r2SCAN+D3(BJ)+SOC run on Sn2PtS6 (C2/m) finished: volume = 22 Å³/atom
DFT (LDA) run on MnRe3Al2 (Amm2) (remark: doubtful: it includes the strain energy of another functional's geometry) finished: energy of mixing from Mn2Al and Re2Al in the I4/mmm structure = 32.29 meV/atom
hybrid DFT (HSE06) run on Al3Cr2 (P4132, No. 213) finished: density of states within about 0.4 eV of the Fermi level = 0.517 states/eV per atom
DFT (PBEsol) run on CdSr2Sb2 (Cmc21, No. 36), (100) surface, 7.1 Å slab finished: surface energy = 0.8 J/m2
DFT (LDA) run on tungsten monoboride (WB) (C2/c, No. 15), cadmium substitutional on tungsten, 1-in-14 replacement (remark: doubtful: it includes the strain energy of another functional's geometry) finished: substitution energy = 3.4 eV
DFT (LDA) run on copper germanide (Cu3Ge) (P63/mmc, No. 194) finished: density of states within about 0.4 eV of the Fermi level = 0.269 states/eV per atom
hybrid DFT (HSE06) run on Cd5ZnS4Te2 (P3m1), Br substituting for Te (site 2 of 2), 1 in 8 finished: calculated widest gap near the Fermi level = 0.928 eV, calculated gap between filled and empty levels = 0.000 eV
HSE06+D3(BJ) run on germanium disulfide (GeS2) (P21/c, No. 14) finished: electron effective mass = 0.71 m_e
DFT (LDA) run on BaPbSrCaTe4 (P2/m) (remark: doubtful: it includes the strain energy of another functional's geometry) finished: energy of mixing from Ba2SrCaTe4 and Pb2SrCaTe4 in the P2/m structure = 22.32 meV/atom
DFT (PBEsol) run on PtPu (Cmcm, No. 63), neutral plutonium-on-platinum antisite, calculated in a cell of 24 atoms finished: density of states within about 0.4 eV of the Fermi level = 3.259 states/eV per atom, spin polarisation near the Fermi level = 82.48 %, net spin moment of the cell = 71.35 μB, largest spin moment on one atom = 5.212 μB
SevenNet-0 (machine-learned potential) run on Sn2Ti3Zr3Si (P-62m, No. 189), manganese substitutional on zirconium, 1-in-9 replacement finished: substitution energy = 1.4 eV
rev-vdW-DF2 run on Sr2Cu (I4/mcm), (101) surface, 12.9 Å film finished: density of states within about 0.2 eV of the Fermi level = 0.735 states/eV per atom
r2SCAN+D3(BJ)-ATM run on Pt4ZrS5Se5 (Cm, No. 8) finished: volume = 21 Å³/atom
MACE-MPA-0 (machine-learned potential) run on AlAg (P4/mmm, No. 123), (100) surface, 4.3 Å slab finished: surface energy = 0.9 J/m2
rev-vdW-DF2 run on Sn2Mg6Ba (P4/mmm, No. 123), neutral vacant tin site, pure-element reservoirs, 36-atom supercell (remark: doubtful: it includes the strain energy of another functional's geometry) finished: formation energy = 1.4 eV
hybrid DFT (HSE06) run on SrCaO4 (C2/m), (010) surface, 9.5 Å film finished: calculated band gap = 3.9 eV